DFT results

[r2SCAN] Heusler SnPt2Sc (110) surface, top layer SnPt2Sc, then SnPt2Sc: outward relaxation of surface Sc atoms relative to the slab center = -0.02 Å, outward relaxation of surface Pt atoms relative to the slab center = -0.19 Å, outward relaxation of surface Sn atoms relative to the slab center = 0.12 Å
[r2SCAN] tetragonal KI2F12H (space group No. 140), neutral K vacancy, K-rich: formation energy of the unrelaxed defect = 7.55 eV, net magnetic moment change Δμ = 1 Bohr magnetons